{"formula": "Bi3ScO6", "sg": "R-3", "xc": "r²SCAN", "ν of the strongest IR band [cm⁻¹]": 304, "integrated molar absorption coefficient of the strongest IR band [km/mol]": 1996, "total infrared absorption intensity [km/mol]": 11044, "frequency of the highest polar LO mode [cm⁻¹]": 631}
{"formula": "orthorhombic CuZnPdO4", "sg": "Imma", "xc": "r2SCAN and HSE06", "ν of the strongest IR band [cm⁻¹]": 538, "integrated molar absorption coefficient of the strongest IR band [km/mol]": 1220, "total infrared absorption intensity [km/mol]": 3327, "frequency of the highest polar LO mode [cm⁻¹]": 660}
{"formula": "cubic Ba4P2S", "sg": "Fd-3m", "xc": "r2SCAN+rVV10 and r2SCAN", "ν of the strongest IR band [cm⁻¹]": 193, "integrated molar absorption coefficient of the strongest IR band [km/mol]": 1854, "total infrared absorption intensity [km/mol]": 2551, "frequency of the highest polar LO mode [cm⁻¹]": 254}
{"formula": "rhombohedral BaSrRu2O8", "sg": "R-3", "xc": "r2SCAN and HSE06", "ν of the strongest IR band [cm⁻¹]": 766, "integrated molar absorption coefficient of the strongest IR band [km/mol]": 2972, "total infrared absorption intensity [km/mol]": 5644, "frequency of the highest polar LO mode [cm⁻¹]": 845}
{"formula": "tetragonal Zn3MnSe4", "sg": "I-42m", "xc": "r2SCAN and PBEsol+U", "ν of the strongest IR band [cm⁻¹]": 199, "integrated molar absorption coefficient of the strongest IR band [km/mol]": 660, "total infrared absorption intensity [km/mol]": 1368, "frequency of the highest polar LO mode [cm⁻¹]": 246}
{"formula": "Co5RhO8", "sg": "R-3m", "xc": "r2SCAN+U and HSE06", "ν of the strongest IR band [cm⁻¹]": 562, "integrated molar absorption coefficient of the strongest IR band [km/mol]": 3160, "total infrared absorption intensity [km/mol]": 7050, "frequency of the highest polar LO mode [cm⁻¹]": 709}
{"formula": "Ba2H3Br", "sg": "P-3m1", "xc": "r²SCAN", "ν of the strongest IR band [cm⁻¹]": 474, "integrated molar absorption coefficient of the strongest IR band [km/mol]": 6240, "total infrared absorption intensity [km/mol]": 11124, "frequency of the highest polar LO mode [cm⁻¹]": 996}
{"formula": "monoclinic bismuth oxyselenide", "sg": "C2/c", "xc": "r2SCAN+rVV10 and r2SCAN", "ν of the strongest IR band [cm⁻¹]": 205, "integrated molar absorption coefficient of the strongest IR band [km/mol]": 965, "total infrared absorption intensity [km/mol]": 5880, "frequency of the highest polar LO mode [cm⁻¹]": 539}
{"formula": "trigonal ScGaTeO6", "sg": "P-31c", "xc": "r²SCAN", "ν of the strongest IR band [cm⁻¹]": 508, "integrated molar absorption coefficient of the strongest IR band [km/mol]": 1686, "total infrared absorption intensity [km/mol]": 7863, "frequency of the highest polar LO mode [cm⁻¹]": 761}
{"formula": "tetragonal AgBiCr4O14", "sg": "I4", "xc": "r²SCAN", "ν of the strongest IR band [cm⁻¹]": 823, "integrated molar absorption coefficient of the strongest IR band [km/mol]": 8164, "total infrared absorption intensity [km/mol]": 20784, "frequency of the highest polar LO mode [cm⁻¹]": 1053}
{"formula": "Ca2YSbO6", "sg": "R-3", "xc": "r²SCAN", "ν of the strongest IR band [cm⁻¹]": 381, "integrated molar absorption coefficient of the strongest IR band [km/mol]": 2532, "total infrared absorption intensity [km/mol]": 7957, "frequency of the highest polar LO mode [cm⁻¹]": 730}
{"formula": "rhombohedral RbScO2", "sg": "R-3m", "xc": "r²SCAN", "ν of the strongest IR band [cm⁻¹]": 253, "integrated molar absorption coefficient of the strongest IR band [km/mol]": 2500, "total infrared absorption intensity [km/mol]": 3189, "frequency of the highest polar LO mode [cm⁻¹]": 601}